compound; space group; case; functional; volume per atom [Å^3/atom]
Cs2SBr6; Fm-3m; -; r2SCAN+rVV10; 32.9
YFe2B2; I4/mmm; nonmagnetic calculation; r2SCAN; 12.2